* diamond cubic Si (No. 227), As_{i}, in its lowest form at each charge: r²SCAN ΔV_rel (q = -1, EF = EV) 18.3 Å³, V_rel (q = -1, EF = CBM) 21.1 Å³, strain derivative of the defect formation energy, dE_f/dε, for biaxial tension in the (001) plane, q = -1, EF at the VBM -140 meV/%, strain derivative of the defect formation energy for uniaxial stress along [110] (tensile strain positive), charge state -1, EF at the VBM, minimum over defect orientations -137 meV/%, formation energy change per unit tensile strain under [110] uniaxial stress, highest value over orientations, q = -1, EF at the valence band maximum 8 meV/%
* α-Ti (No. 194), Ir_{Ti}: r²SCAN (remark: the same calculation in PBEsol missed its lab check) relaxation volume ΔV_rel -4.8 Å³, slope of the defect formation energy versus biaxial strain in the (001) plane (tensile positive) 26 meV/%, lowest slope of formation energy vs. tensile strain among defect orientations, uniaxial stress along [100] -48 meV/%, dE_f/dε for uniaxial stress ∥ [100] (ε > 0 in tension, max. over orientations) 36 meV/%